r2SCAN+rVV10 gives non-crystalline Si₅₄H₃₀C₁₆ (2.259 g/cm3) (remark: a learned potential made the glass) a Young's modulus of 103 GPa, an average number of nearest neighbors per atom of 4.01, a mean bond length of 2.199 Å, an E_form of 0.166 eV atom⁻¹ and a pressure P of 4.2 GPa. r2SCAN+rVV10 predicts that non-crystalline Si₂₇C₃₅O₁₀H₂₈ (2.338 g/cm3) (remark: a learned potential made the glass) has a Young's modulus of 158 GPa, a mean bond length of 1.812 Å, an E_form of -0.378 eV atom⁻¹ and a pressure P of 0.32 GPa. r2SCAN+rVV10 gives non-crystalline C₃₂Si₃₁B₂₀H₁₇ (1.775 g/cm3) (remark: a learned potential made the glass) a Young's modulus of 87.5 GPa, a mean bond length of 1.861 Å, an E_form of 0.240 eV atom⁻¹ and a pressure P of -3.0 GPa. r2SCAN+rVV10 predicts that non-crystalline Si₅₇C₇N₃₆ (at.%, 2.334 g/cm3) (remark: a learned potential made the glass) has a Young's modulus of 147 GPa, a mean bond length of 1.934 Å, an E_form of -0.486 eV atom⁻¹ and a pressure P of -6.4 GPa. r2SCAN+rVV10 gives non-crystalline C₆₅H₃₀Si₅ (2.568 g/cm3) (remark: a learned potential made the glass) a Young's modulus of 337 GPa, an average number of nearest neighbors per atom of 3.66, a mean bond length of 1.566 Å, an E_form of 0.332 eV atom⁻¹ and a pressure P of 19 GPa. r2SCAN+rVV10 predicts that non-crystalline Si₇₆H₂₄ (2.329 g/cm3) (remark: a learned potential made the glass) has a Young's modulus of 101 GPa, a mean bond length of 2.322 Å, an E_form of 0.254 eV atom⁻¹ and a pressure P of 5.6 GPa. r2SCAN+rVV10 gives non-crystalline Si₇₆N₂₄ (at.%, 2.615 g/cm3) (remark: a learned potential made the glass) a Young's modulus of 153 GPa, an average number of nearest neighbors per atom of 3.76, a mean bond length of 2.114 Å, an E_form of -0.219 eV atom⁻¹ and a pressure P of 2.1 GPa. r2SCAN+rVV10 gives non-crystalline Si₂₂C₆₄N₁₄ (at.%, 2.626 g/cm3) (remark: a learned potential made the glass) a Young's modulus of 271 GPa, an average number of nearest neighbors per atom of 3.39, a mean bond length of 1.651 Å, an E_form of 0.179 eV atom⁻¹ and a pressure P of -0.52 GPa. r2SCAN+rVV10 predicts that non-crystalline Si₆₃N₃₇ (at.%, 2.482 g/cm3) (remark: a learned potential made the glass) has a Young's modulus of 157 GPa, an average number of nearest neighbors per atom of 3.59, a mean bond length of 1.998 Å, an E_form of -0.540 eV atom⁻¹ and a pressure P of -4.0 GPa. r2SCAN+rVV10 predicts that non-crystalline Si₈₈H₁₂ (2.099 g/cm3) (remark: a learned potential made the glass) has a Young's modulus of 94.2 GPa, an average number of nearest neighbors per atom of 3.98, a mean bond length of 2.366 Å, an E_form of 0.246 eV atom⁻¹ and a pressure P of -1.0 GPa. r2SCAN+rVV10 gives non-crystalline Si₁₁C₆₂O₁₀H₁₇ (2.124 g/cm3) (remark: a learned potential made the glass) a Young's modulus of 145 GPa, an average number of nearest neighbors per atom of 3.15, a mean bond length of 1.552 Å, an E_form of -0.144 eV atom⁻¹ and a pressure P of 1.4 GPa. r2SCAN+rVV10 gives amorphous H45Si40B15 at 2.130 g/cm³ (remark: a learned potential made the glass) a Young's modulus of 99.6 GPa, an average number of nearest neighbors per atom of 4.44, a mean bond length of 2.161 Å, an E_form of 0.223 eV atom⁻¹ and a pressure P of 8.3 GPa.